Computed values

Calculations on barium silver sulfide (BaAg<sub>2</sub>S<sub>2</sub>) (P-3m1) with r2SCAN+rVV10 yield a formation energy of -1.1 eV per atom.

With r2SCAN+rVV10, we obtain for Ge1 Li2 O5 Si1 (Cm) a formation energy of -2.4 eV per atom.

With r²SCAN, we obtain for intermetallic CsPt<sub>3</sub>PbBi<sub>2</sub> (R-3m) a formation energy of -0.1 eV per atom.

With B3LYP, we obtain for Nb5W (Cmmm) a formation energy of 0.0 eV per atom.

With r²SCAN, we obtain for terbium hydride (TbH<sub>4</sub>) (I4/mmm) a formation energy of -0.2 eV per atom.

Calculations on ruthenium silicide (Ru<sub>2</sub>Si) (Pnma) with r²SCAN yield a formation energy of -0.4 eV per atom.

With r2SCAN+rVV10, we obtain for yttrium metaborate (YB<sub>3</sub>O<sub>6</sub>) (C2/c) a formation energy of -3.0 eV per atom.

With r2SCAN+U, we obtain for lithium cobalt aluminum oxide (LiCo<sub>2</sub>AlO<sub>4</sub>) (Cmmm) a formation energy of -2.1 eV per atom.

With r2SCAN+D4, we obtain for monoclinic aluminium niobate a formation energy of -3.1 eV per atom.

Calculations on SrHf2TaS6 (C2/m) with r²SCAN yield a formation energy of -1.7 eV per atom.

With rev-vdW-DF2, we obtain for Hg1 P1 S2 Se1 (P-1) a formation energy of -0.2 eV per atom.

Calculations on tungsten phosphide (WP) (P-6m2) with r²SCAN yield a formation energy of -0.4 eV per atom.

Calculations on scandium magnesium phosphide (ScMgP<sub>8</sub>) (P-1) with GGA-PBEsol yield a formation energy of -0.4 eV per atom.

Calculations on cesium rubidium lead fluoride (CsRbPb<sub>2</sub>F<sub>6</sub>) (Pmc2<sub>1</sub>) with r²SCAN yield a formation energy of -2.7 eV per atom.

With r²SCAN, we obtain for niobium diboride (NbB<sub>2</sub>) (P6<sub>3</sub>/mmc) a formation energy of -0.3 eV per atom. In the lab, NbB2 (hexagonal, P6/mmm) shows a formation enthalpy of -246.9 kJ/mol.

With r2SCAN+rVV10, we obtain for potassium barium tantalum sulfide (KBa<sub>4</sub>Ta<sub>3</sub>S<sub>12</sub>) (P1) a formation energy of -1.7 eV per atom.

Calculations on iron nickel platinum germanide (FeNiPtGe) (Pmmm) with r²SCAN yield a formation energy of -0.2 eV per atom.

With HSE06+D3, we obtain for magnesium scandium selenide (MgSc<sub>2</sub>Se<sub>4</sub>) (Cmmm) a formation energy of -1.7 eV per atom.

With r2SCAN+rVV10, we obtain for Cl1 Ga1 S1 (Pnma) a formation energy of -1.1 eV per atom.

With r²SCAN, we obtain for tantalum technetium antimonide (TaTc<sub>2</sub>Sb) (Fm-3m) a formation energy of -0.3 eV per atom.

Calculations on ThTl (Fm-3m) with r²SCAN yield a formation energy of 0.0 eV per atom.

Calculations on intermetallic ThAuCd (P-62m) with r²SCAN yield a formation energy of -0.6 eV per atom.

With r²SCAN, we obtain for calcium yttrium phosphide (Ca<sub>3</sub>Y<sub>5</sub>P<sub>4</sub>) (P4/mmm) a formation energy of -1.2 eV per atom.

Calculations on Pt2 Sb1 Te1 (R3m) with r2SCAN+rVV10 yield a formation energy of -0.3 eV per atom.